GGA-PBEsol predicts that trigonal zinc fluoride [No. 152] (remark: doubtful) has a length of lattice vector a of 5.007 Å and a unit cell dimension c of 6.022 Å.
PET-OMAD-S (machine-learned potential) predicts that tetragonal Al₂InP₃ [No. 119] has an elastic stiffness c44 of 46.64 GPa, a Poisson's ratio ν_H in the Hill approximation of 0.296, a H_V (empirical estimate) of 5.457 GPa, a longitudinal sound speed in the polycrystalline material of 6.152 km/s, a transverse elastic wave velocity in the polycrystal of 3.311 km/s and a Debye temperature derived from elastic moduli of 393.0 K.